Computed values

[WC] AuCrS2 (R-3m), +2% biaxial strain in the (10-10) plane: maximum local spin moment = 2.885 μ_B
[DFT-HSE06] BaLaRuO₄ (I4mm): maximum local spin moment = 0.681 μ_B